Mn1 P2 V1(0 1 0) (space group Pmn21), slab thickness = 15.8 Å by MACE-MPA-0 (machine-learned potential) → surface energy 2.10 J/m²